Formula & Space group & Case & Functional & Remark & Result \\
\hline
RuCu$_{3}$Al$_{8}$ & No. 21 & +2.4% (010) biaxial strain & DFT (PBEsol) & doubtful & ΔE vs. the undeformed cell 7.459 meV/atom \\
BaCdPt & No. 129 & +2.4% (001) biaxial strain & PET-OMAD-S (machine-learned potential) & - & ΔE vs. the undeformed cell 5.265 meV/atom; ⟨σ$_{∥}$⟩ (tension positive) 1.171 GPa \\
Hg$_{3}$ZnSe$_{4}$ & No. 38 & ε$_{biax}$ = +1.5% in the (100) plane, all other strains zero & Stillinger-Weber (force field) & - & ΔE vs. the undeformed cell 4.677 meV/atom; ⟨σ$_{∥}$⟩ (tension positive) 1.828 GPa \\
Ba2BiTaO6 & C2/m & +3% biaxial strain in the (010) plane, other dimensions held & DFT (PBEsol) & doubtful: two programs disagree under PBEsol & ΔE vs. the undeformed cell 24.41 meV/atom \\
cadmium cyanamide & No. 166 & ε$_{biax}$ = -2.4% in the (0001) plane, all other strains zero & DFT (PBEsol) & - & ΔE vs. the undeformed cell 9.552 meV/atom; ⟨σ$_{∥}$⟩ (tension positive) -4.891 GPa \\
Sn2Si5C & I-4 & +3.6% biaxial strain in the (001) plane & DFT (r2SCAN) & - & ΔE vs. the undeformed cell 23.44 meV/atom; ⟨σ$_{∥}$⟩ (tension positive) 4.999 GPa \\
Mo2Ru7Co3 & Pm & +4.5% shear strain between [100] and [010] & SevenNet-0 (machine-learned potential) & - & ΔE vs. the undeformed cell 1.846 meV/atom; τ 1.154 GPa \\
Ag$_{7}$Cu & No. 123 & +1% (110) biaxial strain & MACE-MPA-0 (machine-learned potential) & - & ΔE vs. the undeformed cell 0.769 meV/atom; ⟨σ$_{∥}$⟩ (tension positive) 0.686 GPa \\
Y$_{2}$NiGe$_{3}$ & No. 191 & +3% (11$\bar{2}$0) biaxial strain & PET-OMat-S (machine-learned potential) & - & ΔE vs. the undeformed cell 17.17 meV/atom; ⟨σ$_{∥}$⟩ (tension positive) 4.415 GPa \\
Ta$_{5}$Mn$_{4}$Ir & No. 123 & ε_[110] = +1.2%, uniaxial & DFT (r2SCAN) & - & ΔE vs. the undeformed cell 1.288 meV/atom; applied uniaxial stress (σ > 0 for tension) 2.609 GPa \\
Hf$_{3}$Si$_{3}$N$_{8}$ & No. 146 & +3% (0001) biaxial strain & MS2 & - & ΔE vs. the undeformed cell 16.29 meV/atom; ⟨σ$_{∥}$⟩ (tension positive) 7.147 GPa \\
InAl$_{5}$P$_{3}$Sb$_{3}$ & No. 156 & +0.8% (0001) biaxial strain & mBEEF & - & ΔE vs. the undeformed cell 1.343 meV/atom; ⟨σ$_{∥}$⟩ (tension positive) 1.089 GPa \\